DFT results

crystal & space group & system & theory & remark & substitution energy [eV] \\
\hline
cubic MoAl & Fd-3m & germanium atom occupying an aluminum lattice site, 1 of 16 replaced & r2SCAN+SOC & - & 1.23 \\
Mn2CoAl & F-43m & Au substituting for Co, 1 in 8 & TM & doubtful: it includes the strain energy of another functional's geometry & 0.63 \\
tetradymite-type Bi₂Se₂Te & - & sodium atom occupying a bismuth lattice site, 1 of 14 replaced & MACE-MPA-0 (machine-learned potential) & doubtful: it includes the strain energy of another functional's geometry & -0.54 \\
orthorhombic K₂H₂AlOF₅ & Cmcm & germanium atom occupying an aluminum lattice site, 1 of 4 replaced & DFT (PBEsol) & - & 6.30 \\
tetragonal BeZnGe₂N₄ & I-4 & lead atom occupying a germanium lattice site (site 2 of 2), 1 of 10 replaced & DFT (r2SCAN) & - & 3.20 \\
hexagonal Y₄As₃Te & P6₃/mmc & chlorine atom occupying a tellurium lattice site, 1 of 6 replaced & PET-OMAD-S (machine-learned potential) & - & 0.23 \\
trigonal KNaCd₂Sb₂ & P-3m1 & strontium atom occupying a potassium lattice site, 1 of 4 replaced & r2SCAN+D3(BJ)-ATM+SOC & doubtful: it includes the strain energy of another functional's geometry & -0.61 \\
monoclinic U₃Cu₄Ge₄ & C2/m & gallium atom occupying a germanium lattice site (6-fold site), 1 of 12 replaced & DFT (PBEsol) & - & 0.28 \\
hexagonal Ba₂Sr₃Ga₅Sn & P-6m2 & antimony atom occupying a tin lattice site, 1 of 4 replaced & DFT (PBEsol) & doubtful & -0.74 \\
cubic Ba₂CdPoO₆ & Fm-3m & nitrogen atom occupying an oxygen lattice site, 1 of 24 replaced & DFT (PBEsol) & - & 4.95 \\
Mo3VSe7Te & Cm & I substituting for Se (site 3 of 5), 1 in 28 & HSE06+D3(BJ) & - & 0.31 \\
Ga6NP2As3 & Pm & C substituting for N, 1 in 4 & DFT (r2SCAN) & - & 1.54 \\
hexagonal Pd₅AuIn₃ & P6₃/mcm & lithium atom occupying a palladium lattice site (14-fold site), 1 of 20 replaced & r2SCAN+SOC & doubtful: it includes the strain energy of another functional's geometry & -0.14 \\
tetragonal Ag₆GeSO₈ & I4₁/amd & tellurium atom occupying a silver lattice site (5-fold site), 1 of 12 replaced & hybrid DFT (HSE06) & doubtful: it includes the strain energy of another functional's geometry & 0.07 \\
trigonal Mg₃Zn₅S₅Te₃ & P3m1 & arsenic atom occupying a sulfur lattice site (site 5 of 5), 1 of 15 replaced & DFT (PBEsol) & - & 1.86 \\
hexagonal PtAu₃ & P-6m2 & silver atom occupying a platinum lattice site, 1 of 9 replaced & DFT-LDA & doubtful: it includes the strain energy of another functional's geometry & 0.08 \\